Simulation summary

formula & space group & functional & result \\
\hline
NaAlO$_2$ & Pnma & HSE06 hybrid DFT & computed minimum vertical gap between the valence and conduction bands 5.40 eV \\
Nd$_2$Ni$_2$In & Cmmm & r2SCAN meta-GGA & density 7.85 g cm⁻³; E$_{hull}$ (compound itself excluded from the hull) -26 meV/atom; total density of states (TDOS) at E$_F$ 0.59 per eV per atom \\